Calculated properties

* C14H16Cl2N2O6 (P-1), external pressure of 4 GPa: LDA (remark: doubtful) hole effective mass (harmonic mean over directions) 3.078 m₀
* AgLa2O3H (Immm): PBEsol average volume per atom 14.1 A^3/atom
* ordered PtGeTe0.5Se0.5 (P2_1): PBEsol theoretical min. direct gap 0.727 eV
* WRu5Si4 (P4/mmm): SevenNet-0 (machine-learned potential) modulus of rigidity (Hill average) 56.04 GPa, isotropic Young's modulus in the Voigt–Reuss–Hill (VRH) scheme 157.4 GPa, C11 342.6 GPa, C12 223.7 GPa, C13 244.7 GPa, C33 370.4 GPa
* CsRbSn2O3 (R-3m), sheared by +1.2% between the [1-100] and [0001] axes: MS2 average electron effective mass 0.32 m₀
* TiBr2Cl (Amm2): HSE06+D3 maximum distance from Br to its first-shell neighbors 2.596 Å
* Mn2FeAl3 (P4/mmm), +2% biaxial strain in the (001) plane, other dimensions held: PBEsol+DMFT largest local d moment surviving at long times in the paramagnet 2.301 μ_B, largest equal-time local magnetic moment of any d shell 2.777 μ_B
* ordered Hf0.75Ti0.25TaSi (Amm2), +1% (001) biaxial strain: MACE-MPA-0 (machine-learned potential) average volume per atom 17.2 A^3/atom